Crystal  Space group  Case  Method  Remark  Result
InGaZnO4  P2/m  P on O's site, with its cations ordered, on the O site with 3 In + 1 Zn neighbours at a mean 2.12 Å, net spin 1 μB at charge +4 and 0 μB at charge +3  DD-r2SCAN  it has rearranged away from the named sites; one charge is never the lowest (negative U); an unsure charge correction; one vibration describes it poorly; from an extrapolated curve; such barriers missed their lab check, and real ones can be far lower  classical e⁻ capture barrier (CCD curve crossing, q_initial = +4) 0.16 eV
amorphous SiO2 of low density  -  one CH4 molecule, at one cell's lowest site, centred 3.2 Å from the nearest atom of the undisturbed glass, closest contact H to O 2.68 Å, at rest  r2SCAN+rVV10  the glass is a bond-switching model  7th highest harmonic normal-mode frequency of the gas species with the glass network fixed 1320 cm-1; 8th highest harmonic normal-mode frequency of the gas species with the glass network fixed 1320 cm-1; 9th highest harmonic normal-mode frequency of the gas species with the glass network fixed 1300 cm-1; 10th highest harmonic normal-mode frequency of the gas species with the glass network fixed 230 cm-1; 11th highest harmonic normal-mode frequency of the gas species with the glass network fixed 220 cm-1; 12th highest harmonic normal-mode frequency of the gas species with the glass network fixed 140 cm-1